Simulation summary

r2SCAN+rVV10 gives Hg2GeSe4 (I-4, #82) a F_vib including zero-point energy at 50 K of 22 meV atom⁻¹, a F_vib including zero-point energy at 100 K of 14 meV atom⁻¹, a F_vib including zero-point energy at 200 K of -14 meV atom⁻¹, a F_vib including zero-point energy at 298 K of -54 meV atom⁻¹, a F_vib including zero-point energy at 600 K of -219 meV atom⁻¹ and a F_vib including zero-point energy at 1000 K of -498 meV atom⁻¹.

r²SCAN predicts that BaSr2CuF8 (P-1, #2) has a F_vib including zero-point energy at 50 K of 40 meV atom⁻¹, a F_vib including zero-point energy at 100 K of 37 meV atom⁻¹, a F_vib including zero-point energy at 200 K of 21 meV atom⁻¹, a F_vib including zero-point energy at 298 K of -4 meV atom⁻¹, a F_vib including zero-point energy at 600 K of -124 meV atom⁻¹ and a F_vib including zero-point energy at 1000 K of -341 meV atom⁻¹.